* Sc2HfGa2 [P4/mbm]: r²SCAN (remark: metallic, and in good metals electrons carry most of the heat) bulk over shear modulus 1.69, longitudinal sound speed 4.98 km/s, transverse sound speed 2.87 km/s, mean sound speed 3.18 km/s, Debye temperature 350 K, minimum lattice thermal conductivity 0.81 W/(m K)
* tetragonal TaCaO2N [I4/mcm]: r²SCAN electron mass (in the ab plane) 0.81 m_e, electron mass (along c) 0.19 m_e